{"compound": "Ni5Cu2Sb", "space_group": "I4/mmm", "method": "r²SCAN", "volume [Å³/atom]": 11.7}
{"compound": "ZnSnO2", "space_group": "C2/m, No. 12", "method": "r²SCAN", "electrons per atom (filled shells, Zn 3d)": 9.9, "band centre from the valence band top (filled shells, Zn 3d) [eV]": -5.60, "electrons per atom (filled shells, Sn 5s)": 1.5, "band centre from the valence band top (filled shells, Sn 5s) [eV]": -4.63, "electrons per atom (filled shells, Sn 5p)": 1.3, "band centre from the valence band top (filled shells, Sn 5p) [eV]": -3.36}
{"compound": "SrAg2MnCl6", "space_group": "R-3, No. 148", "method": "HSE", "computed band gap [eV]": 4.51}
{"compound": "LaHfRh2", "space_group": "P4/mmm, No. 123", "method": "r²SCAN", "interband ε2 (3 eV)": 10, "interband ε2 (5 eV)": 11}
{"compound": "In2CrPuO8", "space_group": "Cmmm, No. 65", "method": "r²SCAN", "energy of formation [eV/atom]": -2.12}
{"compound": "NaTlCd2Br6", "space_group": "C2/c", "method": "r2SCAN+rVV10", "electrons per atom (filled shells, Tl 6s)": 2.0, "band centre from the valence band top (filled shells, Tl 6s) [eV]": -3.19, "electrons per atom (filled shells, Tl 6p)": 0.8, "electrons per atom (filled shells, Cd 4d)": 10, "band centre from the valence band top (filled shells, Cd 4d) [eV]": -7.73, "electrons per atom (filled shells, Br 4p)": 5.6}
{"compound": "Tl6O2Se", "space_group": "P31m", "method": "HSE", "computed band gap [eV]": 0.90}
{"compound": "Sc6Pd2Zn", "space_group": "Immm, No. 71", "method": "r²SCAN", "volume [Å³/atom]": 20.9}